Calculated properties

At the DFT (PBEsol) level, CuPt-ordered Ga₂PAs (+1.5% uniaxial strain along [11-20]) shows a ΔE vs. the undeformed cell of 1.777 meV per atom and a σ_uniaxial (tensile > 0) of 1.743 GPa.
According to PET-MAD-S 1.6 (machine-learned potential), SiSn (space group Pmma, orthorhombic) (-1.5% biaxial strain in the (001) plane) has a frequency of the lowest Γ-point optical mode (negative values denote imaginary frequencies) of 75.62 1/cm.
At the rigid-ion Morse (force field) level, Ca₃Zn₂O₅ (space group R-3m, rhombohedral) shows a volume per atom of 12 Å³/atom.
According to PET-MAD-S 1.6 (machine-learned potential), CaZnAsI (space group Pmm2) has a formation energy from the elements of -0.9 eV per atom.
According to r2SCAN meta-GGA, TaNb₄N₅ (space group Cm, monoclinic) (-1% uniaxial strain along [001]) has a longest center-to-vertex distance in the N coordination polyhedron of 2.239 Å and an average lateral strain of 0.218 %.
At the PET-MAD-S 1.6 (machine-learned potential) level, alpha-PbO2-type TiO₂ (+1% uniaxial strain along [010]) shows a ΔE vs. the undeformed cell of 0.562 meV per atom and a σ_uniaxial (tensile > 0) of 1.813 GPa.
At the DFT (PBEsol) level, InAlNSb (space group Cm, monoclinic) (+2% biaxial strain in the (010) plane, other dimensions held) (remark: doubtful) shows a ΔE vs. the undeformed cell of 5.053 meV per atom.
At the GFN1-xTB (tight binding) level, Ag5FBr4 (space group I4/mmm) (at 3 GPa) shows a volume per atom of 23 Å³/atom.
At the r2SCAN meta-GGA level, ScPb₂BiO₆ (space group Amm2, orthorhombic) (remark: doubtful: the gap is so narrow that the bands may be crossed or inverted) shows a computed electronic band gap of 0.1 eV.
At the r2SCAN meta-GGA level, beta-CrPO₄ (-3% biaxial strain in the (001) plane) (remark: not the ground state) shows a hole eff. mass (directional harmonic avg.) of 2.422 m₀, a highest spin magnetic moment among all atomic sites of 2.862 μB, a ΔE vs. the undeformed cell of 19.59 meV per atom and an avg. in-plane stress (+ = tension) of -9.897 GPa. Measurements on unstrained CrPO4 (β, CrVO4 type, Cmcm) find an ordered moment of 2.5 μB (for Cr, neutron diffraction).
According to DFT-LDA, ScHO₂ (space group P2₁/m, monoclinic) (remark: doubtful: it includes the strain energy of another functional's geometry) has a formation energy from the elements of -2.9 eV per atom. Measurements on ScHO2 (orthorhombic) find a formation enthalpy of -1093.3 kJ/mol (298 K).
According to DFT (PBEsol), Ga5InP4As2 (space group Cm) has a formation energy from the elements of -0.3 eV per atom.
According to DFT (PBE), CaMnS₂ (space group I4₁/amd, tetragonal) has a volume per atom of 20 Å³/atom.
At the DFT (PBE) level, 2H-YCuO₂ (space group P6₃/mmc, hexagonal) (at 12 GPa) (remark: doubtful) shows an electron effective mass of 0.76 m₀.
According to MACE-MPA-0 (machine-learned potential), CuScO₂ (space group P6₃/mmc, hexagonal) (on the lattice of CuInO2) has a K_0 of 85 GPa.
According to DFT (PBE), PbCdTe₂ (space group I4/mcm, tetragonal) has a volume per atom of 31 Å³/atom.